Computed values

- Cs3SrZn2F9 in P-3m1: r2SCAN shifted to the HSE06 gap onset of direct absorption at 1 per μm 7.82 eV, theoretical onset above band gap 0.53 eV, onset of direct absorption at 10 per μm 8.56 eV, direct absorption at 589 nm 0.00 per μm, efficiency of an ideal solar cell 0.5 μm thick by direct absorption 0.0 %
- ordered Cs0.5Rb0.5I in No. 123: r2SCAN shifted to the HSE06 gap + SOC onset of direct absorption at 1 per μm 4.64 eV, theoretical onset above band gap 0.05 eV, onset of direct absorption at 10 per μm 5.12 eV, direct absorption at 589 nm 0.00 per μm, efficiency of an ideal solar cell 0.5 μm thick by direct absorption 0.0 %
- Y2SiO5 (YSO) in No. 62: r2SCAN shifted to the HSE06 gap onset of direct absorption at 1 per μm 6.49 eV, theoretical onset above band gap 0.42 eV, onset of direct absorption at 10 per μm 7.33 eV, direct absorption at 589 nm 0.00 per μm, efficiency of an ideal solar cell 0.5 μm thick by direct absorption 0.0 %
- potassium aluminum vanadium oxide (KAl2VO6) in No. 15: r2SCAN shifted to the HSE06 gap onset of direct absorption at 1 per μm 4.68 eV, theoretical onset above band gap 0.07 eV, onset of direct absorption at 10 per μm 5.14 eV, direct absorption at 589 nm 0.00 per μm, efficiency of an ideal solar cell 0.5 μm thick by direct absorption 0.0 %